First-principles data

We ran DFT (PBEsol) on tetragonal CoRh<sub>6</sub>Pd (space group P4/mmm, tetragonal) and found that its formation energy per atom is 0.07 eV atom⁻¹.
We ran MACE-MPA-0 (machine-learned potential) on orthorhombic TaVCo<sub>6</sub> (space group Pmm2, orthorhombic) and found that its mean atomic volume is 11.7 Å^3/atom.
We ran PET-OMAD-S (machine-learned potential) on Ag5Cu3 (space group I4mm) and found that its lowest Γ-point phonon frequency excluding acoustic modes (imaginary reported as negative) is 85.29 cm^-1.
When trigonal SbGa<sub>3</sub>P<sub>4</sub> (space group P3m1, trigonal) is calculated with mBEEF, the electronic density of states near the Fermi level (within about 0.2 eV) is 0.246 states/eV per atom.
We ran MACE-MPA-0 (machine-learned potential) on monoclinic Lu<sub>2</sub>ScAlO<sub>6</sub> (space group C2/m, monoclinic) and found that its bulk modulus B<sub>0</sub> is 170 GPa.
We ran vdW-DF2 on trigonal Co<sub>2</sub>AlSi<sub>2</sub> (space group P-3m1, trigonal) (+1.12% shear strain between [1-100] and [11-20]) and found that its electronic density of states near the Fermi level (within about 0.2 eV) is 0.292 states/eV per atom.
We ran SevenNet-l3i5 (machine-learned potential) on tetragonal MgRh<sub>2</sub>CoC (space group P4/mmm, tetragonal) (remark: without LO-TO splitting) and found that its highest-frequency Γ mode without LO–TO splitting is 487 cm^-1.
We ran SCAN on monoclinic RhSnTe (space group P2<sub>1</sub>/c, monoclinic) (+3% biaxial strain in the (010) plane) and found that its calculated VBM–CBM gap is 0.30 eV.
We ran vdW-DF-cx on La4Au3Li (space group Pmm2) and found that its electronic density of states near the Fermi level (within about 0.2 eV) is 0.979 states/eV per atom.
We ran DFT-LDA on monoclinic Ir<sub>5</sub>NiGe<sub>4</sub> (space group Pm, monoclinic) (remark: doubtful: it includes the strain energy of another functional's geometry) and found that its formation energy per atom is -0.06 eV atom⁻¹.
When tetragonal WRu<sub>4</sub>Ag<sub>3</sub> (space group I4/mmm, tetragonal) is calculated with r2SCAN meta-GGA, the formation energy per atom is 0.55 eV atom⁻¹.
We ran r²SCAN+D4 on C18H4Cl4As4S4 (space group P-1) (-1.5% uniaxial strain along [001]) and found that its electron effective mass is 3.07 m₀.
We ran r2SCAN meta-GGA on tetragonal V<sub>3</sub>GeSi<sub>5</sub> (space group I4mm, tetragonal) and found that its formation energy per atom is -0.32 eV atom⁻¹.
We ran r²SCAN+rVV10 on monoclinic CaTaO<sub>2</sub> (space group C2/m, monoclinic) and found that its calculated VBM–CBM gap is 0.00 eV.
When C6H6N2O4Se (space group Cc) is calculated with r²SCANh, the calculated E<sub>g</sub>^dir is 3.735 eV.
We ran r2SCAN meta-GGA on tetragonal Pt<sub>2</sub>In (space group I4/mmm, tetragonal) (at 15 GPa) and found that its electronic density of states near the Fermi level (within about 0.2 eV) is 0.359 states/eV per atom, its average Fermi velocity is 8.328 10⁵ m/s and its enthalpy difference with respect to the P63/mmc structure is 57.58 meV per atom.